We ran ωB97M-V//r2SCAN+rVV10 on the etch reaction 1/2 La2O3(s) + 3 HCl(g) + 2 PMe3(g) → LaCl3(PMe3)2(g) + 1.5 H2O(g) of La₂O₃ bulk phase (P-3m1) (remark: only r2SCAN+rVV10 has a lab check's verdict; the last uptake includes an O atom's return to its site) and found that its net reaction energy per atom removed is -1.57 eV.
We ran rev-vdW-DF2//r2SCAN+rVV10 on the reaction O-SiMe2(NMe2)* + H2O → O-SiMe2(OH)* + HNMe2 (co-reactant's ligand exchange; following O-H* + SiMe2(NMe2)2 → O-SiMe2(NMe2)* + HNMe2; the grafted Si is bonded to one O of the surface) on α-phase Al₂O₃(0001) surface after hydroxylation, with an areal density of bridging OH of 15.3 nm⁻² (1.37 nm² slab cell) (remark: not checked against measurements) and found that its reactant adsorption energy (negative if bound) is -0.62 eV, its energy of the separated products relative to the separated reactants is -0.32 eV, its reaction energy at the most stable site found, from separated reactants to separated products is -0.50 eV, its ΔE_rxn from the separated reactants to the adsorbed products, prior to desorption is -0.84 eV and its energy required to desorb the gaseous product is 0.52 eV.
We ran r2SCAN + Boltzmann transport with a constant mean free path on hcp thallium (at the r2SCAN equilibrium geometry) (remark: this method missed its lab check) and found that its apparent charge-carrier density from the modulus of the mean Hall constant at 295 K is 5.23 ×10²² cm⁻³ and its Hall mobility μH at 295 K per nanometer of mean free path is 1.05 cm²/Vs.
When an N atom (in C2H8NOSi; bonded to 2 C and Si) of the adsorbed product of the step O-SiH(NMe2)2* + H2O → O-SiH(NMe2)(OH)* + HNMe2 (earlier: SiH(NMe2)3 binds at O-H and loses NMe2 as HNMe2) on (101) surface of α-cristobalite SiO₂ with a single-silanol density of 4.9 nm⁻² (θ = 0.61 nm⁻²) is calculated with r2SCAN ΔSCF on r2SCAN+rVV10 geometries (remark: its lab check passed, but had no case like this; the product may have lower forms), the N 1s XPS peak position on a binding-energy scale zeroed at the adsorbate-free surface's vacuum level and calibrated with one measured line is 404.22 eV.
We ran r2SCAN+rVV10 on the reaction SiH2Cl* + H* → SiH2* + HCl(g) (elimination from an adsorbed fragment; the group's Cl leaves with the other site's H, and its Si atom bonds to that site) at two bonded surface atoms (Si-SiH2Cl and Si-H) on otherwise H-covered Si(110) (1.25 nm² cell) (remark: not checked against measurements; a lower path may exist) and found that its activation energy Ea is 2.81 eV and its Eb,rev referenced to the adsorbed products is 0.53 eV.
When the gas-phase reaction SnMe3(NEt2) → SnMe3(NHEt) + C2H4 is calculated with CCSD(T)//PBE0-D3(BJ) (remark: not checked against measurements), the ΔrH(298 K) is 73.9 kJ/mol.
When N out-diffusion at the Ir(111) surface (N areal density 1.7 nm⁻², from the energetically preferred site 2.15–4.3 Å below the surface to that in the top 2.15 Å) is calculated with rev-vdW-DF2 + harmonic transition-state theory, the decadic logarithm of the 200 °C rate coefficient in s⁻¹ is -11.9, the decadic logarithm of the 300 °C rate coefficient in s⁻¹ is -7.5 and the decadic logarithm of the 400 °C rate coefficient in s⁻¹ is -4.4.
When the recoil ejection of Cl from the surface of β-Si3N4(0001) with 6.0 Cl and 6.0 NH per nm² (outermost Cl coordinated to 1 Si of the surface, kicked straight out along the normal, lateral cell area 1.50 nm², 0 K) is calculated with HSE06 on r2SCAN geometries (remark: not checked against measurements), the energy to remove a neutral Cl atom to infinity without relaxation is 4.79 eV.
We ran scalar-relativistic PBE0 on the isolated neutral Au–Hg diatomic system (lowest-energy state found, classical scattering from the repulsive branch, as a function of c.m. collision energy) (remark: not checked against measurements) and found that its transport cross section at 100 eV is 6.13 Å², its transport cross section at 300 eV is 4.06 Å², its transport cross section at 1000 eV is 2.38 Å² and its transport cross section at 3000 eV is 1.38 Å².
We ran ωB97M-V//ωB97X-D3(BJ) on the CrF₃⁻ + O dissociation channel of isolated CrOF₃⁻ (remark: not checked against measurements; unsure, as CCSD(T) disagrees; the double hybrid and the other functionals disagree) and found that its D(0 K) is 5.04 eV.
When Al(CH3)2ClF adsorbed on Al-terminated Al3Ti(110) is calculated with rev-vdW-DF2 (remark: this method missed its lab check), the ΔEf (vs. Al(s), CH₄(g), HCl(g), HF(g), H₂(g)) is -2.98 eV.
When the gas-phase dissociation BCl(NEt2)⁻ → BCl + NEt2⁻ is calculated with ωB97M-V//ωB97X-D3(BJ) (remark: not checked against measurements), the D(0 K) is 3.54 eV.
When the reaction TaH₂Cl(g) + e⁻ → TaH₂⁺(g) + Cl(g) + 2e⁻ is calculated with r2SCAN-D4//ωB97X-D3(BJ) (remark: not checked against measurements), the 0 K thermochemical threshold energy is 12.75 eV.
We ran ωB97M-V/SMD//B3LYP-D4 with 12 explicit outer waters on [Ti(OH)₄(H₂O)₂]- (solvent: water) (octahedral structure, 2S + 1 = 2) and found that its mean total intrinsic atomic orbital (IAO) charge of the outer-shell waters is -0.46 e.
We ran DFT (r2SCAN) on an O atom (bonded to 3 In; 3.21 Å from the defect) at an O vacancy holding one H (charge +1; as H on metal; the missing O was bonded to 2 In and 1 Ga; nearest metals Ga at 2.0 Å, In at 2.4 Å, In at 2.7 Å, In at 3.1 Å and In at 3.3 Å) in amorphous In-Ga-Zn oxide (In:Ga:Zn = 10:1:1) (remark: not checked against measurements; a learned potential made the glass; without the cell's charged background, about 0.2 eV higher per unit of positive charge; with the core hole its sign may differ) and found that its O 1s binding energy shift in the initial-state approximation, relative to the O mean in the pristine film is -0.11 eV and its ΔEB(O 1s, initial state) with respect to the same site in the defect-free cell is 0.11 eV.
When the gas-phase ligand-exchange reaction MoO₂Br₂ + Al(C₂H₅)₃ → MoO₂(C₂H₅)Br + Al(C₂H₅)₂Br is calculated with ωB97M-V//ωB97X-D3(BJ) (remark: not checked against measurements), the enthalpy barrier at 298 K with respect to the free reactants on the singlet potential energy surface is -37.3 kJ/mol.
When decomposition of adsorbed SiH₃SiHSiH₃ to adsorbed SiH₃SiH and adsorbed SiH₃ on Co/Si-terminated CoSi(100) is calculated with r2SCAN+rVV10//rev-vdW-DF2 (remark: not checked against measurements; the slab's lower magnetic state isn't used), the ΔE_rxn (species adsorbed separately) is 0.37 eV.
When the reaction Si-O + H2 → Si-H + H-O of one molecule with one Si-O bond in phosphosilicate glass with one P to eight Si (modelled as Si32P4O74) (at one 1.62 Å bond picked as typical, with the attacked Si bonded to 4 O, and the leaving O to 2 Si at an angle of 137° to the bond, at the transition state) is calculated with r2SCAN+rVV10 (remark: the glass is a bond-switching model), the Bader charge on the attacked Si atom is 3.20 e, the Bader charge of the leaving oxygen is -1.53 e, the Bader effective charge of the attacking H atom from the molecule is -0.54 e and the Bader charge on the transferred H atom is 0.50 e.
When RhCl(CO)₂ + SiH₃N(CH₃)₂ → Rh(N(CH₃)₂)(CO)₂ + SiH₃Cl (ligand exchange, gas phase) is calculated with ωB97X-D3(BJ), the new Rh–N bond length in the first product is 1.91 Å, the MBO of the newly formed Rh–N bond in product 1 is 0.80, the q_Hirshfeld(Rh) in product 1 is 0.22 e, the distance between the newly bonded Si and Cl atoms in the second product is 2.05 Å, the Mayer's bond order for the new silicon-chlorine bond in the second-listed product is 1.13 and the Hirshfeld partial charge q(Si) in the second product is 0.34 e.
When the dissociation of adsorbed BBB into adsorbed B2 and B on the Al/Sc-terminated Al₃Sc(111) surface is calculated with harmonic transition-state theory on optB88-vdW//rev-vdW-DF2 (remark: the same calculation in rev-vdW-DF2 missed its lab check on barriers; the surface itself rearranges), the log10(k1/s⁻¹), forward step, T = 200 °C is 3.8, the log10(k1/s⁻¹), forward step, T = 300 °C is 5.4 and the log10(k1/s⁻¹), forward step, T = 400 °C is 6.6.
When cyclo[C(CHC)CCCHCH]* → CCHCHC(C)CHC* on Ru(0001) is calculated with r2SCAN+rVV10//rev-vdW-DF2 (remark: the same calculation in rev-vdW-DF2 missed its lab check), the forward activation barrier from the adsorbed reactant is 0.62 eV.
We ran ωB97M(2)//PBE0-D3(BJ) on the gas-phase reaction Pt(CH2CHCH2)2 → Pt(CH2CHCH2) + CH2CHCH2 (remark: not checked against measurements) and found that its heat of reaction, ΔH, at 298 K is 420.6 kJ/mol.
We ran RPBE//rev-vdW-DF2 on the dissociation of adsorbed CH₂CC into adsorbed CHCC and H on the Al/Co-terminated CoAl(110) surface (remark: not checked against measurements) and found that its ΔE_rxn (species adsorbed separately) is 0.39 eV.
We ran PBE0-D3(BJ)/SMD//B3LYP-D4 on the aqueous cleavage of the Ge-Ge bond of Ge(GeH3)(OH)2-GeH3 (a cluster model of germanium) by NH2O⁻ (3 further explicit waters, etchant at 1 mol/L, associative path) (remark: this method missed its lab check; no saddle was found, so a constrained structure stands in for it) and found that its G(TS1) − G(separated reactants) for Ge–O formation at 25 °C is 16.8 kJ/mol.